Calculated properties

formula  symmetry  case  functional  remark  result
HfTiS4  #156  -  rev-vdW-DF2  -  minimum optical phonon frequency ω_min at the Γ point (imaginary modes negative) -95.51 cm-1
In8Te2Se5S  #6  -  MACE-MPA-0+D3(BJ) (machine-learned potential)  -  E_form -0.45 eV/atom
MnFe2  #164  ε_biax = -0.75% in the (0001) plane  WC  -  total magnetic moment per atom 1.67 μ_B/atom
Ga3AsSb2  Imm2  -  PBE  -  longest Ga–X distance (X = first-shell neighbor) 2.689 Å
BiSbS3  -  sheet  SevenNet-l3i5 (machine-learned potential)  -  E_form -0.29 eV/atom
GaAlB2N4  #156  -  SevenNet-0 (machine-learned potential)  -  mean atomic volume 8.5 A^3/atom
Cd4TeSeS2  #8  -  SevenNet-l3i5 (machine-learned potential)  without LO-TO splitting  highest Γ-point phonon frequency 244 cm-1
Ba2HfZrO6  #123  -  GLLB-SC  doubtful: the result may have an error that comes from the set-up or the analysis  electron effective mass 0.58 m0
BaSrTi2O6  #107  ε_biax = -1.2% in the (001) plane  r2SCAN  doubtful  direction-averaged hole mass m_h (harmonic mean) 1.214 m0
AlYLu2O6  #155  -  PW91  -  mean atomic volume 13.7 A^3/atom
RbGaH4  #119  applied [001]–[110] shear of +1.5%  PBEsol  -  mean NN distance 1.832 Å; distance from hydrogen to the closest atom in its first coordination shell 1.629 Å; longest H–X distance (X = first-shell neighbor) 1.629 Å
HfTaC2  P2/m  -  PBE  -  DOS within ~0.4 eV of E_F 0.257 states/eV per atom